| formula | symmetry | case | method | result |
|---|---|---|---|---|
| μ-phase Ta6Ni7 | - | (10-11) surface, 4.1 Å film | MACE-MPA-0 (machine-learned potential) | surface energy γ 2.69 J m⁻² |
| Sc5Ni2Bi | I4/mcm | neutral Bi vacancy, 32-atom cell | PBEsol+DMFT | maximum dynamically screened moment of a d shell in the paramagnetic state 0.040 Bohr magnetons; largest unscreened (instantaneous) d-shell local moment 1.025 Bohr magnetons |